Relaxed structures from a DFT study of the ligand transfer F* + Hhfac → hfac* + HF, which hands hfac to a top Al atom (originally bonded to 5 F) on α-AlF3(11-20)

They can include metastable forms and reference structures, such as a clean host or a free molecule. Learned potentials proposed many of the starting structures, and made any amorphous part.

A slab (Al32C5F102H2O2), relaxed in r2SCAN+rVV10 with the first 20 atoms held:
143
Lattice="11.8504 0 0 4.3882 11.694 0 0 0 27.5" pbc="T T F"
F 0.965 1.328 6.005
F 8.915 1.521 6.021
F 5.028 4.251 6.004
F 12.96 4.435 6.013
F 9.062 7.156 6.022
F 5.164 7.356 6.008
F 13.143 10.1 6.006
F 9.213 10.267 6
F 6.961 2.878 6.901
F 11.018 5.801 6.902
F 15.077 8.724 6.902
F 7.287 11.648 6.902
Al 1.901 1.391 7.354
Al 7.961 1.445 7.357
Al 5.964 4.315 7.354
Al 12.016 4.366 7.356
Al 10.017 7.234 7.358
Al 4.225 7.288 7.354
Al 8.283 10.21 7.353
Al 14.081 10.161 7.354
F 12.883 2.877 7.974
F 5.094 5.802 7.974
F 9.153 8.725 7.972
F 13.21 11.648 7.972
F 6.497 0.763 8.14
F 3.372 2.062 8.11
F 10.556 3.695 8.146
F 7.43 4.998 8.121
F 2.755 6.608 8.11
F 11.481 7.914 8.135
F 15.54 10.843 8.144
F 6.828 9.543 8.157
F 5.374 3.416 8.747
F 1.317 0.499 8.757
F 8.552 2.331 8.766
F 12.594 5.263 8.751
F 9.437 6.349 8.767
F 4.813 8.184 8.753
F 13.49 9.274 8.758
F 8.87 11.098 8.76
F 3.053 4.329 9.191
F 7.126 7.271 9.239
F 11.173 10.179 9.243
F 10.864 1.428 9.252
Al 3.939 2.844 9.641
Al 14.03 5.823 9.644
Al 9.976 2.916 9.68
Al 8.006 5.777 9.661
Al 12.071 8.695 9.668
Al 6.228 8.75 9.682
Al 16.137 11.631 9.679
Al 10.289 11.669 9.672
F 4.927 1.415 10.119
F 8.981 4.344 10.13
F 13.054 7.262 10.118
F 5.253 10.189 10.136
F 6.586 5.144 10.543
F 3.594 6.441 10.538
F 7.313 0.581 10.588
F 2.547 2.205 10.559
F 11.365 3.536 10.619
F 10.669 8.074 10.59
F 7.62 9.361 10.635
F 14.723 11.015 10.586
F 4.539 3.705 11.11
F 13.421 4.973 11.113
F 5.593 7.901 11.149
F 0.535 0.774 11.164
F 9.344 2.075 11.165
F 8.626 6.618 11.156
F 12.686 9.542 11.156
F 9.658 10.838 11.169
F 6.938 2.852 11.556
F 11.016 5.802 11.602
F 15.064 8.728 11.58
F 7.276 11.619 11.661
Al 5.949 4.288 12.013
Al 4.164 7.266 12.047
Al 1.952 1.408 12.081
Al 7.935 1.444 12.052
Al 12.043 4.401 12.088
Al 10.045 7.226 12.065
Al 8.269 10.202 12.107
Al 14.1 10.16 12.059
F 12.915 2.897 12.508
F 5.101 5.794 12.483
F 9.175 8.718 12.52
F 13.219 11.659 12.505
F 3.4 1.985 12.943
F 7.427 4.845 12.876
F 2.738 6.689 12.912
F 6.535 0.88 13.006
F 10.622 3.836 13.043
F 11.455 7.79 13.009
F 15.522 10.737 12.981
F 6.913 9.588 13.11
F 5.394 3.484 13.518
F 12.645 5.237 13.542
F 4.767 8.108 13.533
F 1.345 0.61 13.596
F 8.522 2.259 13.589
F 9.415 6.427 13.59
F 13.517 9.381 13.592
F 8.875 11.001 13.636
F 10.869 1.441 13.751
F 11.21 10.2 13.801
F 3.087 4.35 13.856
F 7.108 7.215 13.873
Al 7.943 5.697 14.296
Al 3.912 2.855 14.439
Al 9.988 2.898 14.375
Al 6.149 8.704 14.437
Al 12.069 8.69 14.387
Al 16.124 11.643 14.363
Al 10.33 11.688 14.401
Al 2.284 5.866 14.479
F 5.261 10.21 14.846
F 4.96 1.437 14.88
F 8.981 4.361 14.861
F 13.107 7.318 14.89
F 3.649 6.428 15.31
F 2.655 2.373 15.444
F 6.773 5.317 15.475
H 5.561 4.499 15.716
F 11.1 8.608 15.722
F 15.197 11.594 15.724
F 6.819 0.022 15.797
F 10.782 2.879 15.817
O 4.687 4.012 15.911
F 6.779 8.512 15.948
O 13.455 4.944 15.994
C 1.857 4.498 17.109
C 4.354 4.057 17.207
F 6.459 3.103 17.645
F 11.416 4.927 17.571
C 3.114 4.16 17.722
C 5.563 3.959 18.141
C 12.495 4.355 18.068
F 6.141 5.162 18.245
F 12.264 3.064 18.305
H 3.059 4.022 18.793
F 12.788 4.948 19.242
F 5.211 3.554 19.36

A slab (Al32C5F102H2O2), relaxed in r2SCAN+rVV10 with the first 20 atoms held:
143
Lattice="11.8504 0 0 4.3882 11.694 0 0 0 27.5" pbc="T T F"
F 0.965 1.328 6.005
F 8.915 1.521 6.021
F 5.028 4.251 6.004
F 12.96 4.435 6.013
F 9.062 7.156 6.022
F 5.164 7.356 6.008
F 13.143 10.1 6.006
F 9.213 10.267 6
F 6.961 2.878 6.901
F 11.018 5.801 6.902
F 15.077 8.724 6.902
F 7.287 11.648 6.902
Al 1.901 1.391 7.354
Al 7.961 1.445 7.357
Al 5.964 4.315 7.354
Al 12.016 4.366 7.356
Al 10.017 7.234 7.358
Al 4.225 7.288 7.354
Al 8.283 10.21 7.353
Al 14.081 10.161 7.354
F 12.883 2.877 7.974
F 5.094 5.802 7.974
F 9.153 8.725 7.972
F 13.21 11.648 7.972
F 6.498 0.763 8.141
F 3.372 2.063 8.109
F 10.556 3.695 8.146
F 7.43 4.998 8.121
F 2.755 6.608 8.109
F 11.481 7.914 8.136
F 15.54 10.843 8.143
F 6.828 9.543 8.157
F 5.375 3.416 8.747
F 1.317 0.499 8.757
F 8.552 2.331 8.766
F 12.594 5.263 8.751
F 9.438 6.349 8.767
F 4.814 8.184 8.753
F 13.489 9.274 8.758
F 8.87 11.097 8.76
F 3.053 4.329 9.19
F 7.127 7.271 9.239
F 11.172 10.179 9.244
F 10.864 1.428 9.251
Al 3.939 2.844 9.641
Al 14.03 5.823 9.644
Al 9.975 2.916 9.68
Al 8.006 5.777 9.662
Al 12.071 8.694 9.669
Al 6.229 8.751 9.682
Al 16.136 11.631 9.678
Al 10.289 11.669 9.673
F 4.927 1.415 10.119
F 8.981 4.344 10.13
F 13.055 7.262 10.118
F 5.253 10.189 10.136
F 6.587 5.144 10.544
F 3.595 6.441 10.536
F 7.312 0.581 10.59
F 2.546 2.204 10.557
F 11.364 3.537 10.618
F 10.669 8.074 10.593
F 7.62 9.361 10.635
F 14.722 11.015 10.585
F 4.54 3.705 11.11
F 13.421 4.972 11.112
F 5.594 7.901 11.149
F 0.534 0.774 11.163
F 9.344 2.076 11.165
F 8.626 6.618 11.156
F 12.686 9.542 11.156
F 9.658 10.838 11.17
F 6.938 2.851 11.558
F 11.017 5.803 11.603
F 15.064 8.728 11.578
F 7.275 11.618 11.66
Al 5.949 4.288 12.013
Al 4.165 7.267 12.046
Al 1.952 1.408 12.079
Al 7.935 1.443 12.054
Al 12.043 4.401 12.087
Al 10.044 7.226 12.068
Al 8.268 10.202 12.107
Al 14.101 10.16 12.058
F 12.914 2.897 12.506
F 5.101 5.795 12.483
F 9.174 8.718 12.521
F 13.22 11.659 12.505
F 3.4 1.984 12.938
F 7.426 4.845 12.88
F 2.737 6.69 12.909
F 6.536 0.88 13.01
F 10.621 3.837 13.041
F 11.452 7.792 13.015
F 15.523 10.736 12.978
F 6.913 9.587 13.112
F 5.393 3.484 13.518
F 12.644 5.237 13.541
F 4.767 8.109 13.532
F 1.345 0.61 13.594
F 8.523 2.258 13.591
F 9.412 6.426 13.591
F 13.518 9.382 13.592
F 8.876 11.001 13.636
F 10.871 1.44 13.745
F 11.212 10.203 13.811
F 3.085 4.35 13.85
F 7.106 7.212 13.881
Al 7.942 5.693 14.302
Al 3.908 2.855 14.434
Al 9.991 2.897 14.373
Al 6.148 8.704 14.439
Al 12.072 8.691 14.391
Al 16.124 11.644 14.36
Al 10.328 11.69 14.405
Al 2.285 5.867 14.475
F 5.259 10.211 14.846
F 4.955 1.438 14.878
F 8.985 4.36 14.863
F 13.11 7.317 14.888
F 3.651 6.427 15.305
F 2.647 2.373 15.435
F 6.774 5.31 15.482
H 5.553 4.496 15.722
F 11.114 8.611 15.734
F 15.192 11.595 15.719
F 6.808 0.029 15.807
F 10.787 2.875 15.813
O 4.676 4.011 15.91
O 13.455 4.947 15.99
F 6.776 8.515 15.951
C 1.85 4.499 17.106
C 4.343 4.034 17.207
F 6.427 3.033 17.622
F 11.407 4.936 17.559
C 3.103 4.143 17.72
C 5.548 3.894 18.139
C 12.486 4.371 18.064
F 12.254 3.084 18.322
F 6.149 5.082 18.272
H 3.042 3.992 18.789
F 12.781 4.983 19.229
F 5.188 3.466 19.348

A slab (Al32C5F101HO2), relaxed in r2SCAN+rVV10 with the first 20 atoms held:
141
Lattice="11.8504 0 0 4.3882 11.694 0 0 0 27.5" pbc="T T F"
F 0.965 1.328 6.005
F 8.915 1.521 6.021
F 5.028 4.251 6.004
F 12.96 4.435 6.013
F 9.062 7.156 6.022
F 5.164 7.356 6.008
F 13.143 10.1 6.006
F 9.213 10.267 6
F 6.961 2.878 6.901
F 11.018 5.801 6.902
F 15.077 8.724 6.902
F 7.287 11.648 6.902
Al 1.901 1.391 7.354
Al 7.961 1.445 7.357
Al 5.964 4.315 7.354
Al 12.016 4.366 7.356
Al 10.017 7.234 7.358
Al 4.225 7.288 7.354
Al 8.283 10.21 7.353
Al 14.081 10.161 7.354
F 12.883 2.877 7.973
F 5.097 5.801 7.973
F 9.155 8.725 7.974
F 13.212 11.649 7.973
F 6.496 0.766 8.135
F 3.36 2.063 8.15
F 10.552 3.686 8.133
F 7.431 4.992 8.125
F 2.765 6.611 8.131
F 11.483 7.914 8.13
F 6.817 9.532 8.124
F 15.542 10.839 8.141
F 12.61 5.259 8.749
F 8.874 11.107 8.749
F 1.317 0.505 8.763
F 8.542 2.33 8.765
F 5.38 3.423 8.759
F 9.443 6.346 8.766
F 4.807 8.183 8.751
F 13.492 9.271 8.758
F 10.856 1.414 9.246
F 3.077 4.34 9.232
F 7.127 7.264 9.221
F 11.184 10.185 9.232
Al 3.957 2.853 9.674
Al 9.967 2.904 9.667
Al 8.012 5.777 9.657
Al 14.036 5.83 9.664
Al 6.229 8.746 9.664
Al 12.067 8.695 9.664
Al 16.137 11.623 9.678
Al 10.294 11.671 9.666
F 4.935 1.417 10.128
F 8.985 4.339 10.124
F 13.046 7.261 10.122
F 5.258 10.186 10.129
F 7.64 9.39 10.55
F 7.312 0.6 10.582
F 2.569 2.248 10.627
F 11.373 3.522 10.574
F 6.604 5.155 10.567
F 3.581 6.444 10.591
F 10.659 8.077 10.578
F 14.731 10.998 10.591
F 13.404 4.971 11.119
F 5.599 7.889 11.129
F 9.663 10.827 11.143
F 0.532 0.769 11.17
F 9.347 2.065 11.158
F 4.588 3.688 11.165
F 8.614 6.614 11.152
F 12.685 9.537 11.152
F 6.979 2.886 11.6
F 10.984 5.793 11.574
F 15.053 8.709 11.612
F 7.308 11.689 11.636
Al 6.003 4.326 12.048
Al 11.997 4.383 12.043
Al 1.927 1.409 12.103
Al 7.938 1.439 12.062
Al 10.026 7.232 12.056
Al 4.197 7.286 12.095
Al 8.242 10.205 12.053
Al 14.096 10.151 12.061
F 12.877 2.891 12.512
F 5.108 5.796 12.513
F 9.127 8.711 12.486
F 13.214 11.646 12.497
F 6.787 9.623 12.894
F 6.512 0.876 12.98
F 10.594 3.784 12.982
F 7.418 4.903 12.98
F 2.78 6.672 12.992
F 11.452 7.787 12.978
F 15.523 10.705 12.989
F 3.288 2.011 13.119
F 12.588 5.227 13.496
F 4.842 8.138 13.544
F 1.327 0.602 13.63
F 8.523 2.223 13.599
F 5.461 3.515 13.584
F 9.446 6.451 13.601
F 13.498 9.393 13.601
F 8.839 10.997 13.56
F 10.849 1.388 13.748
F 11.156 10.165 13.718
F 3.079 4.334 13.911
F 7.11 7.239 13.923
Al 9.998 2.877 14.365
Al 8.015 5.744 14.405
Al 12.034 8.706 14.359
Al 6.314 8.802 14.409
Al 10.295 11.636 14.352
Al 16.103 11.601 14.38
Al 4.061 2.898 14.451
Al 14.003 5.808 14.464
F 4.896 1.354 14.84
F 9.036 4.326 14.828
F 13.062 7.318 14.861
F 5.263 10.188 14.884
O 3.587 6.489 15.398
F 7.613 9.258 15.352
F 6.864 0.012 15.691
F 11.125 8.665 15.732
F 15.189 11.555 15.75
F 10.873 2.868 15.76
F 7.14 5.598 15.802
O 13.34 4.942 15.947
F 3.768 3.235 16.042
F 5.658 7.784 16.13
C 3.689 6.553 16.659
C 13.732 5.056 17.14
C 4.73 7.565 17.141
F 4.159 8.738 17.383
C 2.922 5.875 17.588
F 1.147 2.922 17.795
C 12.934 4.206 18.139
F 11.658 4.596 18.137
F 5.406 7.173 18.198
H 3.14 5.952 18.641
F 13.412 4.337 19.383

A slab (Al32C5F102H2O2), relaxed in r2SCAN+rVV10 with the first 20 atoms held:
143
Lattice="11.8504 0 0 4.3882 11.694 0 0 0 27.5" pbc="T T F"
F 0.965 1.328 6.005
F 8.915 1.521 6.021
F 5.028 4.251 6.004
F 12.96 4.435 6.013
F 9.062 7.156 6.022
F 5.164 7.356 6.008
F 13.143 10.1 6.006
F 9.213 10.267 6
F 6.961 2.878 6.901
F 11.018 5.801 6.902
F 15.077 8.724 6.902
F 7.287 11.648 6.902
Al 1.901 1.391 7.354
Al 7.961 1.445 7.357
Al 5.964 4.315 7.354
Al 12.016 4.366 7.356
Al 10.017 7.234 7.358
Al 4.225 7.288 7.354
Al 8.283 10.21 7.353
Al 14.081 10.161 7.354
F 12.883 2.877 7.972
F 5.098 5.802 7.972
F 9.153 8.725 7.975
F 13.209 11.649 7.973
F 6.496 0.776 8.144
F 10.552 3.684 8.134
F 7.427 4.985 8.143
F 2.766 6.608 8.129
F 11.486 7.919 8.11
F 6.815 9.528 8.122
F 15.541 10.838 8.142
F 3.358 2.061 8.16
F 13.49 9.267 8.746
F 1.312 0.505 8.764
F 8.542 2.329 8.769
F 5.379 3.423 8.761
F 12.612 5.256 8.751
F 9.444 6.342 8.761
F 4.801 8.181 8.754
F 8.868 11.111 8.751
F 10.852 1.411 9.247
F 3.079 4.34 9.237
F 7.124 7.258 9.223
F 11.175 10.194 9.213
Al 12.061 8.698 9.647
Al 3.96 2.857 9.682
Al 9.969 2.902 9.67
Al 8.022 5.781 9.671
Al 14.036 5.834 9.664
Al 6.224 8.739 9.661
Al 16.132 11.619 9.681
Al 10.291 11.673 9.667
F 4.933 1.418 10.135
F 8.993 4.337 10.132
F 13.043 7.264 10.113
F 5.259 10.184 10.129
F 10.648 8.086 10.547
F 7.639 9.383 10.54
F 7.295 0.604 10.611
F 2.576 2.254 10.645
F 11.382 3.514 10.574
F 6.622 5.156 10.595
F 3.582 6.437 10.596
F 14.727 10.998 10.595
F 13.415 4.97 11.121
F 8.638 6.627 11.147
F 5.601 7.883 11.131
F 12.672 9.563 11.106
F 9.657 10.833 11.149
F 0.528 0.772 11.169
F 9.348 2.061 11.165
F 4.603 3.687 11.175
F 11.006 5.8 11.548
F 6.987 2.886 11.645
F 15.062 8.702 11.581
F 7.298 11.686 11.626
Al 12.004 4.391 12.034
Al 8.228 10.193 12.034
Al 1.92 1.405 12.106
Al 7.949 1.434 12.079
Al 6.009 4.335 12.072
Al 4.191 7.287 12.097
Al 10.068 7.253 12.056
Al 14.072 10.12 12.054
F 12.884 2.896 12.519
F 5.098 5.796 12.526
F 9.137 8.725 12.483
F 13.206 11.634 12.51
F 11.511 7.825 12.912
F 6.776 9.624 12.89
F 10.597 3.795 12.968
F 7.401 4.921 13.032
F 2.773 6.68 13.007
F 15.497 10.691 12.984
F 6.536 0.881 13.054
F 3.287 1.985 13.148
F 12.584 5.229 13.5
F 4.847 8.132 13.547
F 13.457 9.306 13.51
F 1.315 0.587 13.626
F 8.537 2.216 13.624
F 5.452 3.509 13.603
F 9.469 6.428 13.552
F 8.791 11.012 13.55
F 10.861 1.403 13.72
F 11.142 10.199 13.788
F 3.07 4.331 13.921
F 7.141 7.276 13.957
Al 10.224 11.616 14.346
Al 10.02 2.892 14.355
Al 8.065 5.784 14.424
Al 11.991 8.671 14.445
Al 6.304 8.823 14.415
Al 16.071 11.598 14.361
Al 4.046 2.904 14.457
Al 13.987 5.816 14.473
F 9.064 4.335 14.831
F 4.921 1.353 14.877
F 13.041 7.298 14.929
F 5.217 10.19 14.886
F 10.627 8.218 15.31
O 3.582 6.482 15.405
F 7.564 9.341 15.379
F 15.115 11.568 15.707
F 10.878 2.841 15.761
F 7.232 5.656 15.85
F 12.612 9.764 15.857
F 11.041 11.525 15.85
O 13.347 4.915 15.953
H 11.981 10.538 15.984
F 3.765 3.21 16.056
F 5.643 7.794 16.149
C 3.677 6.552 16.665
C 1.891 5.031 17.144
C 4.702 7.582 17.145
F 4.11 8.751 17.36
C 2.918 5.865 17.594
F 1.178 2.883 17.781
C 12.962 4.162 18.142
F 11.684 4.542 18.165
F 5.364 7.215 18.222
H 3.135 5.945 18.647
F 1.607 4.279 19.383

A slab (Al32C5F102H2O2), relaxed in r2SCAN+rVV10 with the first 20 atoms held:
143
Lattice="11.8504 0 0 4.3882 11.694 0 0 0 27.5" pbc="T T F"
F 0.965 1.328 6.005
F 8.915 1.521 6.021
F 5.028 4.251 6.004
F 12.96 4.435 6.013
F 9.062 7.156 6.022
F 5.164 7.356 6.008
F 13.143 10.1 6.006
F 9.213 10.267 6
F 6.961 2.878 6.901
F 11.018 5.801 6.902
F 15.077 8.724 6.902
F 7.287 11.648 6.902
Al 1.901 1.391 7.354
Al 7.961 1.445 7.357
Al 5.964 4.315 7.354
Al 12.016 4.366 7.356
Al 10.017 7.234 7.358
Al 4.225 7.288 7.354
Al 8.283 10.21 7.353
Al 14.081 10.161 7.354
F 12.883 2.877 7.973
F 5.099 5.802 7.971
F 9.157 8.726 7.972
F 13.213 11.648 7.975
F 6.491 0.756 8.114
F 10.551 3.692 8.119
F 7.432 4.996 8.123
F 11.479 7.904 8.148
F 6.818 9.535 8.127
F 15.545 10.838 8.14
F 3.358 2.06 8.155
F 2.772 6.61 8.155
F 8.552 2.338 8.75
F 8.87 11.107 8.749
F 1.33 0.5 8.765
F 5.372 3.425 8.758
F 12.605 5.259 8.751
F 9.448 6.35 8.77
F 4.811 8.183 8.751
F 13.487 9.271 8.76
F 10.882 1.424 9.219
F 3.06 4.329 9.248
F 7.138 7.274 9.221
F 11.174 10.169 9.232
Al 3.952 2.848 9.678
Al 9.983 2.913 9.65
Al 8.017 5.784 9.658
Al 14.021 5.817 9.69
Al 6.23 8.747 9.666
Al 12.068 8.688 9.676
Al 16.143 11.63 9.672
Al 10.297 11.667 9.651
F 4.942 1.413 10.124
F 8.985 4.341 10.119
F 13.047 7.261 10.136
F 5.257 10.187 10.131
F 7.337 0.591 10.529
F 6.591 5.182 10.549
F 11.366 3.539 10.582
F 3.573 6.428 10.613
F 10.68 8.073 10.631
F 7.64 9.396 10.556
F 14.734 11.007 10.585
F 2.579 2.238 10.652
F 9.379 2.035 11.099
F 13.366 4.967 11.143
F 5.598 7.886 11.13
F 9.67 10.826 11.137
F 0.532 0.768 11.17
F 4.577 3.69 11.163
F 8.621 6.621 11.159
F 12.688 9.539 11.161
F 6.972 2.896 11.49
F 15.053 8.705 11.616
F 10.981 5.801 11.65
F 7.307 11.691 11.654
Al 7.957 1.47 11.986
Al 6.009 4.319 12.015
Al 1.916 1.404 12.124
Al 11.957 4.355 12.104
Al 10.017 7.231 12.102
Al 4.2 7.279 12.102
Al 8.25 10.213 12.053
Al 14.105 10.163 12.051
F 12.876 2.878 12.531
F 5.117 5.786 12.518
F 9.125 8.723 12.505
F 13.195 11.651 12.482
F 6.484 0.9 12.856
F 7.435 4.878 12.935
F 6.804 9.627 12.902
F 10.556 3.724 13
F 2.788 6.671 13.016
F 15.529 10.694 12.992
F 11.398 7.82 13.099
F 3.288 1.98 13.17
F 8.499 2.311 13.453
F 5.486 3.473 13.549
F 12.604 5.204 13.534
F 4.854 8.138 13.544
F 1.29 0.601 13.641
F 9.407 6.448 13.631
F 13.514 9.402 13.601
F 8.878 11.03 13.55
F 10.756 1.308 13.848
F 11.152 10.185 13.812
F 3.12 4.333 13.929
F 7.104 7.22 13.935
Al 5.974 0.016 14.261
Al 7.97 5.69 14.393
Al 12.108 8.728 14.426
Al 6.333 8.793 14.407
Al 16.087 11.571 14.409
Al 9.959 2.832 14.492
Al 4.09 2.9 14.45
Al 14.019 5.793 14.485
F 4.966 1.341 14.87
F 9.025 4.343 14.884
F 13.056 7.29 14.887
F 5.296 10.179 14.889
F 7.654 9.24 15.335
F 7.207 0.361 15.402
O 3.602 6.509 15.412
F 11.257 3.146 15.489
H 8.26 1.253 15.658
F 6.955 5.465 15.689
F 8.991 1.902 15.831
F 15.2 11.426 15.796
F 11.494 8.969 15.937
O 13.411 4.926 15.985
F 3.841 3.209 16.053
F 5.702 7.794 16.136
C 3.748 6.536 16.67
C 4.781 7.556 17.149
C 1.985 5.003 17.166
F 4.2 8.72 17.406
C 3.03 5.82 17.608
F 1.287 2.84 17.772
C 13.076 4.111 18.158
F 11.796 4.485 18.215
F 5.472 7.164 18.199
H 3.284 5.87 18.654
F 1.743 4.204 19.392
